[PBE0@PBE] AlGa4BN6 (P3m1, no. 156): calculated minimum direct band gap = 4.503 eV
[rSCAN] SnO, sheet, +4% uniaxial strain along a shortest lattice vector: calculated minimum direct band gap = 3.470 eV